Computed values

Ir2 La3 Pt1 Sn3 (No. 189), (10-10) face, 13.0-Å-thick slab by HSE06 (remark: doubtful: it includes the strain energy of another functional's geometry) => surface energy 1.1 J m⁻²
In1 N1 Y2 (No. 63), (001) face, 7.2-Å-thick slab by r2SCAN => surface energy 1.0 J m⁻²
ordered LaP0.5As0.5 (No. 166), (11-20) face, 6.4-Å-thick slab by r2SCAN+rVV10 (remark: doubtful: it includes the strain energy of another functional's geometry) => surface energy 1.5 J m⁻²
Al4 Cu1 Ni1 Ru2 (No. 107), (100) face, 4.0-Å-thick slab by PBEsol => surface energy 2.2 J m⁻²
ordered Sn0.5Ge0.5Se0.5Te0.5 (No. 160), (11-20) face, 6.3-Å-thick slab by PBEsol => surface energy 0.4 J m⁻²
Ba1 Mg1 (No. 123), (101) face, 12.1-Å-thick slab by rev-vdW-DF2 (remark: doubtful: it includes the strain energy of another functional's geometry) => surface energy 0.5 J m⁻²
TiTaMo2 (Cmcm), (001) surface, 9.0 Å film by HSE03 (remark: doubtful: it includes the strain energy of another functional's geometry) => surface energy 2.5 J m⁻²
211 MAX phase Hf2AlC, (11-20) face, 8.1-Å-thick slab by r2SCAN+SOC (remark: doubtful: it includes the strain energy of another functional's geometry) => surface energy 2.4 J m⁻²